Simulation summary

With vdW-DF3-opt2, we obtain for a (110) slab of Ta2CN (Cmc2_1, orthorhombic) (12.4 Å thick film) (remark: doubtful: it includes the strain energy of another functional's geometry) a surface energy γ of 3.13 J/m2.

With DFT (r2SCAN), we obtain for the (11-20) surface of ZrTaCSn (P-3m1) (8.2 Å film) a surface energy γ of 1.99 J/m2.